r2SCAN+rVV10 run on V8Al6BiLiO32 in R3 finished: density = 3.71 g cm⁻³, formation energy with respect to competing phases = 169 meV per atom, cohesive energy per atom = 5.82 eV atom⁻¹
r2SCAN+rVV10 run on AsS3 in I213, (211) surface finished: surface energy per unit area = 0.35 J m-2
r2SCAN meta-GGA run on ordered W0.75Mo0.25(110) surface in Fm-3m (remark: on (110), next to Mo and W) finished: r2SCAN activation energy for dissociation of adsorbed H2O = 0.47 eV, r2SCAN TS energy for H2O dissociation relative to the gas-phase molecule and clean surface = -0.23 eV
DD-RSH-CAM, as a correction to r2SCAN+rVV10 run on Ge2As2S6ClF(001) surface in P-1 finished: ionisation energy (DD-RSH-CAM) = 7.78 eV, EA (DD-RSH-CAM) = 4.26 eV
r2SCAN meta-GGA run on Ir2TbP in Pnma finished: average volume per atom = 16.4 Å3/atom
r2SCAN meta-GGA run on Nb7Pt2N6 in R3m finished: average volume per atom = 11.9 Å3/atom
r2SCAN meta-GGA run on W8ReAl2Si6 in I4mm finished: incompressibility = 249 GPa
HSE06 hybrid DFT run on B2SeS in Cm finished: formation energy from the elements = -0.36 eV atom⁻¹
r2SCAN meta-GGA run on Sn5V6O24 in P1 finished: density = 3.70 g cm⁻³, formation energy with respect to competing phases = 65 meV per atom, cohesive energy per atom = 5.37 eV atom⁻¹
r2SCAN meta-GGA run on Hf3RbN4 in R-3m finished: area fraction of the dominant facet family in the Wulff shape = 61 %, elongation of the equilibrium crystal shape = 1, Wadell sphericity of the Wulff polyhedron = 0.65, formation energy of a 5 nm nanoparticle = -1.518 eV atom⁻¹
r2SCAN+rVV10 run on CuSr3SbTe2 in P6_3/mmc finished: total magnetic moment per atom = 0.00 μB/atom
r2SCAN meta-GGA run on Hf2PbCs2O6 in P2_1 finished: modulus of rigidity = 25 GPa, Young modulus = 66 GPa